DFT results

α-cristobalite SiO$_{2}$(101) slab terminated with chlorine at 4.9 atoms/nm², reaction SiMe3(NMe2) → SiMe3* + NMe2* (opening one of the surface's Si-O bonds; SiMe3(NMe2) = (dimethylamino)trimethylsilane), 1.63 nm² cell
functional: HSE06-D3(BJ)//r2SCAN+rVV10
remark: r2SCAN+rVV10 missed its lab check on barriers
activation barrier (from the adsorbed state): 2.88 eV
transition-state energy (relative to the separated reactants): 2.39 eV

H/Si(100)-(2×1) with one H at each end of every dimer, reaction Si-H* + AlMe2(OiPr) → Si-Me* + AlHMe(OiPr) (ligand's swap with surface hydrogen), 1.18 nm² cell
functional: HSE06-D3(BJ)//r2SCAN+rVV10 with a CCSD(T) cluster correction
remark: not checked against measurements
activation barrier (from the adsorbed state): 1.19 eV
transition-state energy (relative to the separated reactants): 0.58 eV
reverse barrier (from the adsorbed products): 0.99 eV
overall barrier (largest rise from any state to a later one, desorption included): 1.19 eV